First-principles data

compound, symmetry, case, experiment, method, remark, result
Al3In, Pm-3m, -1.5% biaxial strain in the (111) plane, -, MACE-MPA-0 (machine-learned potential), -, volume 18.6 Å3/atom
TaNb3C2N2, Pmm2, (001) in-plane biaxial strain of +0.5%, -, BLYP, -, volume 11.8 Å3/atom
Pb2SnZr3O9, P4/mmm, -, -, DFT-PBE, doubtful, electron effective mass m* 0.27 m_0
Li2TeO3, Cc, (100) in-plane biaxial strain of +0.5%, -, DFT (LDA), -, ΔE vs. the undeformed cell 0.103 meV per atom; ⟨σ_∥⟩ (tension positive) 0.554 GPa
L12 Pt3Ag, -, (110) in-plane biaxial strain of +0.5%, -, EAM (force field), -, ΔE vs. the undeformed cell 0.749 meV per atom; ⟨σ_∥⟩ (tension positive) 1.582 GPa
CoFe, R-3m, -, "CoFe (phase not stated): density 8031 kg/m³, or 8.031 g/cm³", DFT-PBEsol, -, ρ 8.810 g/cm³; mean nearest-neighbour distance 2.475 Å; cell parameter a 2.490 Å; c 12.09 Å; average of the 12 shortest interatomic distances from the Co site 2.482 Å
Nb3Mo3Al2, Pmm2, +0.8% [100] uniaxial strain, -, DFT-r2SCAN, -, "DOS near E_F (about ±0.2 eV) 0.883 states/eV per atom; ΔE vs. the undeformed cell 0.801 meV per atom; σ (uniaxial, tension positive) 2.130 GPa"
NaBeSb, P63/mmc, -2.4% biaxial strain in the (0001) plane, -, HSE06@PBE, -, calculated E_g^dir 2.012 eV
Ni2HgGe, Fm-3m, -, -, DFT-PBE, -, DOS near E_F (about ±0.2 eV) 0.549 states/eV per atom; mean Fermi speed 5.330 10⁵ m/s
Zr5Al2C3, R-3m, -, -, DFT-PBEsol, -, K_0 143 GPa
CrNiFe4O8, Imm2, -, -, DFT-r2SCAN, -, magnetic moment per atom 1.00 Bohr magnetons per atom
WMoO4, P2_1/c, lattice fixed to that of WVO4, -, LAK, -, magnetic moment per atom 0.10 Bohr magnetons per atom
Cu3Au-type TiZn3, -, -, -, DFT-PBE, -, lowest q = 0 optical phonon frequency ν_opt (minus sign if imaginary) 136.1 cm⁻¹
Mn2Sb, P4/nmm, ↑↓↑↓ spin stacking of (110) planes, -, DFT-PBE, -, calculated energy band gap 0.00 eV
PbHg2ZnTe4, Aem2, -, -, MACE-MPA-0 (machine-learned potential), -, ΔE_f -0.24 eV per atom
Mg2SnSiO6, R3, -, -, rigid-ion Morse (force field), -, Hill shear modulus 74.30 GPa; aggregate Young's modulus Y (VRH) 193.5 GPa; second-order elastic constant C11 328.6 GPa; second-order elastic constant C12 140.4 GPa; second-order elastic constant C13 76.70 GPa; second-order elastic constant C33 252.7 GPa
Ni3Pd, P-3m1, -, -, EAM (force field), -, lowest q = 0 optical phonon frequency ν_opt (minus sign if imaginary) 20.40 cm⁻¹
GaB7N8, Imm2, -, -, r²SCAN+D3(BJ), -, volume 9.7 Å3/atom
TaNb2VO10, Pm, +1.5% uniaxial strain along [100], -, r²SCAN+D3(BJ), -, "ΔE vs. the undeformed cell 1.286 meV per atom; σ (uniaxial, tension positive) 2.334 GPa"
ScLuAl2O6, P-3m1, -, -, PET-OMat-S (machine-learned potential), -, second-order elastic constant C44 133.1 GPa
bcc Ta, -, -, "shear modulus 69.2 GPa (bcc, polycrystal, 298 K), Young's modulus 188 GPa (polycrystal, powder metallurgy, read from smoothed curve), C11 266 GPa (bcc, 298 K), C12 157.4 GPa (single crystal, 298 K), C44 82 GPa (bcc)", MACE-MPA-0 (machine-learned potential), -, Hill shear modulus 34.28 GPa; aggregate Young's modulus Y (VRH) 97.35 GPa; second-order elastic constant C11 240.6 GPa; second-order elastic constant C12 183.9 GPa; second-order elastic constant C44 38.96 GPa
Cd2HgS3, Imm2, -, -, SevenNet-0 (machine-learned potential), -, volume 26.6 Å3/atom
VMoS2Se2, P-6m2, on the lattice of WMoS2Se2, -, DFT (LDA), -, magnetic moment per atom 0.07 Bohr magnetons per atom
Ag3Bi2SbS6, P-3m1, -, -, r²SCAN+D3(BJ), -, calculated energy band gap 0.45 eV
YMnSi, P4/nmm, -, -, DFT-r2SCAN, doubtful: it includes the strain energy of another functional's geometry, ΔE_f -0.60 eV per atom
HfVN2, P4/mmm, -, -, PET-OMat-S (machine-learned potential), not the ground state, lowest q = 0 optical phonon frequency ν_opt (minus sign if imaginary) 126.1 cm⁻¹
AlB3As4, Imm2, -, -, r²SCAN+D3(BJ), -, volume 15.7 Å3/atom
YPbSbI2, P-6m2, -, -, rVV10, -, ρ 4.401 g/cm³; mean nearest-neighbour distance 3.206 Å; cell parameter a 4.918 Å; c 12.10 Å; average of the 3 shortest interatomic distances from the Sb site 2.839 Å
TaSe2, -, 2D form, -, DFT-PBEsol, without LO-TO splitting, highest phonon wavenumber at q = 0 (without LO–TO splitting) 260 cm⁻¹
hexagonal BN, -, "+3.6% strain along the [1-100] axis, no transverse cell relaxation", -, r²SCAN+rVV10, -, "ΔE vs. the undeformed cell 30.92 meV per atom; σ (uniaxial, tension positive) 30.61 GPa"
AsCuS2, P3m1, -, -, HSEsol, -, calculated energy band gap 1.16 eV
ilmenite TiFeO3, R-3, +1% uniaxial strain along [0001], -, PBE+U, -, magnetic moment per atom 0.80 Bohr magnetons per atom